Simulation summary

α-cristobalite SiO2(101) with 4.9 single silanols per nm², gain peak (mostly the O-H stretch of weakly hydrogen-bonded OH bonded to Si; the 3rd highest in wavenumber of 3 such) in the infrared difference spectrum (after less before, reacting groups only, field normal to the surface, 20 cm-1 line width) of the step O-H* + HfCp2Cl2 → O-Hf(C5H5)2Cl* + HCl, 1.6 nm² cell
functional: r2SCAN+rVV10
remark: not checked against measurements; the product may have lower forms
infrared intensity gained (per cell, as that of one line of the same height): 100 km/mol

Si(100)-(2×1), with one H on each dimer atom, gain peak (mostly the antisymmetric deformation of CH3 bonded to C) in the infrared difference spectrum (after less before, reacting groups only, field normal to the surface, 20 cm-1 line width) of the step Si-H* + Mo(NtBu)2(NMe2)2 → Si-Mo(NtBu)2(NMe2)* + HNMe2, 1.2 nm² cell
functional: r2SCAN+rVV10
remark: not checked against measurements; the product may have lower forms
infrared intensity gained (per cell, as that of one line of the same height): 10 km/mol

hydroxylated monoclinic HfO2(-111), with 2.3 terminal OH and 2.3 bridging OH per nm², gain peak (mostly the antisymmetric stretch of H bonded to Hf and Si; the lower in wavenumber of 2 such) in the infrared difference spectrum (after less before, reacting groups only, field normal to the surface, 20 cm-1 line width) of the step O-H* + SiH3(NSi2H6) → O-SiH3* + disilazane, 1.3 nm² cell
functional: r2SCAN+rVV10
remark: not checked against measurements; the product may have lower forms
infrared intensity gained (per cell, as that of one line of the same height): 88 km/mol